{"formula": "ZrFe₆Al₆", "sg": "Immm", "xc": "r²SCAN", "magnetization [T]": 0.78, "spin polarisation P(EF) [%]": -10}
{"formula": "Mn₃FeCr₈O₁₆", "sg": "Cm", "xc": "r2SCAN+U", "magnetization [T]": 0.19}
{"formula": "SrEu(CN2)I2", "sg": "Cm", "xc": "r²SCAN", "magnetization [T]": 0.40}
{"formula": "Cs₂Rb₃PuO₆", "sg": "C2/m", "xc": "r2SCAN+U", "magnetization [T]": 0.044}
{"formula": "ZrMnAu6", "sg": "C2/m", "xc": "r²SCAN", "magnetization [T]": 0.37, "spin polarisation P(EF) [%]": -7}
{"formula": "YbPu(PO4)2", "sg": "C2", "xc": "r²SCAN", "magnetization [T]": 0.31, "spin polarisation P(EF) [%]": 100}
{"formula": "Li4RhO4", "sg": "P-1", "xc": "r²SCAN", "magnetization [T]": 0.13}
{"formula": "CaCo₆Ga₆", "sg": "Immm", "xc": "r²SCAN", "magnetization [T]": 0.62, "spin polarisation P(EF) [%]": -33}
{"formula": "TaMo₂Fe₉", "sg": "R3̄m", "xc": "r²SCAN", "magnetization [T]": 1.58, "spin polarisation P(EF) [%]": 15}
{"formula": "Ac₅Zr₂O₁₂", "sg": "C2/m", "xc": "r²SCAN", "magnetization [T]": 0.035, "spin polarisation P(EF) [%]": -93}
{"formula": "Ba₂Cu₄USe₆", "sg": "P2₁/c", "xc": "r²SCAN", "magnetization [T]": 0.076}
{"formula": "Sr₃CaAu", "sg": "Cm", "xc": "r²SCAN", "magnetization [T]": 0.011, "spin polarisation P(EF) [%]": -2}
{"formula": "Cs₄In₃PuBr₁₂", "sg": "Im3̄m", "xc": "r2SCAN+rVV10", "magnetization [T]": 0.078, "spin polarisation P(EF) [%]": 35}
{"formula": "Cs₃Sr₂CeSe₆", "sg": "C2/m", "xc": "r2SCAN+rVV10", "magnetization [T]": 0.026, "spin polarisation P(EF) [%]": -57}
{"formula": "Li₄MnV₃(PO₄)₄", "sg": "Pm", "xc": "r2SCAN+U", "magnetization [T]": 0.079}
{"formula": "MnRu₃Ir₁₂", "sg": "P4/mmm", "xc": "r²SCAN", "magnetization [T]": 0.14, "spin polarisation P(EF) [%]": 4}